compound	symmetry	system	theory	remark	result
cesium tantalum iodide (Cs2TaI6)	Fm-3m	(111) surface, 13.1 Å film	r²SCAN	-	⟨dNN⟩ 3.072 Å; extent of the slab's atomic coordinates along the surface normal 9.989 Å; separation of the closest pair of atoms 2.792 Å
(001)-oriented intermetallic YIrSn surface	Pnma	4.0 Å film	r²SCAN	-	⟨dNN⟩ 2.724 Å; extent of the slab's atomic coordinates along the surface normal 2.688 Å; separation of the closest pair of atoms 2.685 Å
magnesium indium nitride (Mg4In2N)	I41/amd	(110) surface, 4.6 Å film	r²SCAN	-	⟨dNN⟩ 2.309 Å; extent of the slab's atomic coordinates along the surface normal 3.850 Å; separation of the closest pair of atoms 1.966 Å
indium gallium arsenide (InGaAs2)	P-4m2	(100) surface, 10.4 Å film	HSE06	-	⟨dNN⟩ 2.517 Å; extent of the slab's atomic coordinates along the surface normal 8.909 Å; separation of the closest pair of atoms 2.435 Å
(110)-oriented intermetallic CaMg4La5 surface	P4/mmm	8.3 Å film	r²SCAN	-	⟨dNN⟩ 3.398 Å; extent of the slab's atomic coordinates along the surface normal 6.020 Å; separation of the closest pair of atoms 3.261 Å
calcium copper indium silicide (Ca3CuIn3Si2)	P-62m	(10-10) surface, 6.2 Å film	r²SCAN	-	⟨dNN⟩ 2.853 Å; extent of the slab's atomic coordinates along the surface normal 5.312 Å; separation of the closest pair of atoms 2.741 Å
zirconium titanium boride (ZrTiB4)	P6/mmm	(11-20) surface, 6.2 Å film	r²SCAN	-	⟨dNN⟩ 1.961 Å; extent of the slab's atomic coordinates along the surface normal 4.931 Å; separation of the closest pair of atoms 1.718 Å
(100)-oriented intermetallic Ti5PtZn2 surface	I4/mmm	9.5 Å film	PBEsol	-	⟨dNN⟩ 2.663 Å; extent of the slab's atomic coordinates along the surface normal 7.763 Å; separation of the closest pair of atoms 2.531 Å
cobalt osmium fluoride (CoOsF6)	R-3	(11-20) surface, 10.4 Å film	r²SCAN	-	⟨dNN⟩ 1.912 Å; extent of the slab's atomic coordinates along the surface normal 10.34 Å; separation of the closest pair of atoms 1.798 Å
(010)-oriented InAl3P3As surface	Cm	6.0 Å film	HSE06	-	⟨dNN⟩ 2.372 Å; extent of the slab's atomic coordinates along the surface normal 4.494 Å; separation of the closest pair of atoms 2.313 Å
sodium chromium oxide (Na3CrO4)	I-42m	(100) surface, 5.0 Å film	r²SCAN	-	⟨dNN⟩ 1.887 Å; extent of the slab's atomic coordinates along the surface normal 3.778 Å; separation of the closest pair of atoms 1.679 Å
yttrium iron chromium silicide (YFeCrSi2)	I-4m2	(100) surface, 5.8 Å film	PBEsol	-	⟨dNN⟩ 2.418 Å; extent of the slab's atomic coordinates along the surface normal 3.990 Å; separation of the closest pair of atoms 2.235 Å
rubidium niobium chloride (RbNbCl6)	R-3m	(11-20) surface, 4.8 Å film	HSE06	-	⟨dNN⟩ 2.496 Å; extent of the slab's atomic coordinates along the surface normal 3.319 Å; separation of the closest pair of atoms 2.351 Å
(100)-oriented CaNiAsN surface	P4/nmm	5.5 Å film	r²SCAN	-	⟨dNN⟩ 2.029 Å; extent of the slab's atomic coordinates along the surface normal 3.985 Å; separation of the closest pair of atoms 1.752 Å
(11-20)-oriented intermetallic Ba2PtNi surface	R3m	6.5 Å film	PBEsol	-	⟨dNN⟩ 2.759 Å; extent of the slab's atomic coordinates along the surface normal 4.479 Å; separation of the closest pair of atoms 2.386 Å
mercury zinc telluride (HgZn2Te3)	P3m1	(11-20) surface, 8.8 Å film	r²SCAN	-	⟨dNN⟩ 2.637 Å; extent of the slab's atomic coordinates along the surface normal 7.610 Å; separation of the closest pair of atoms 2.590 Å
(10-10)-oriented intermetallic TiNbMo4Ru2 surface	R-3m	3.8 Å film	r²SCAN	-	⟨dNN⟩ 2.401 Å; extent of the slab's atomic coordinates along the surface normal 3.823 Å; separation of the closest pair of atoms 2.211 Å
(100)-oriented intermetallic Sc2Pt2Ga surface	Immm	4.2 Å film	r²SCAN	-	⟨dNN⟩ 2.591 Å; extent of the slab's atomic coordinates along the surface normal 2.819 Å; separation of the closest pair of atoms 2.551 Å
Mn2Fe2Co	R-3m	(10-11) surface, 8.4 Å film	PBEsol	doubtful	⟨dNN⟩ 2.370 Å; extent of the slab's atomic coordinates along the surface normal 7.994 Å; separation of the closest pair of atoms 2.328 Å
La3Au2Si4	C2/m	(001) surface, 8.3 Å film	r²SCAN	-	⟨dNN⟩ 2.672 Å; extent of the slab's atomic coordinates along the surface normal 6.220 Å; separation of the closest pair of atoms 2.444 Å
intermetallic Mg2Co3Ga	-	thin film exposing the (10-10) face, about 8 Å thick (on the ordered crystal's own axes), with Fe for the outermost Co	PBEsol	-	⟨dNN⟩ 2.451 Å; vertical distance between the top and bottom atoms 7.073 Å; nearest-neighbour distance from a substitution site to the rest of the slab 2.343 Å
hafnium telluride (Hf3Te2)	I4/mmm	isolated sheet, 1 layer	r2SCAN+D3(BJ)	-	⟨dNN⟩ 2.943 Å; vertical distance between the top and bottom atoms 6.054 Å; lattice constant a 3.683 Å
D023 ZrAl3	I4/mmm	(100) surface, 10.0 Å film	r²SCAN	-	⟨dNN⟩ 2.821 Å; extent of the slab's atomic coordinates along the surface normal 8.352 Å; separation of the closest pair of atoms 2.782 Å
(11-20)-oriented GaAl3P2As2 surface	P3m1	3.9 Å film	HSE06	-	⟨dNN⟩ 2.332 Å; extent of the slab's atomic coordinates along the surface normal 2.514 Å; separation of the closest pair of atoms 2.291 Å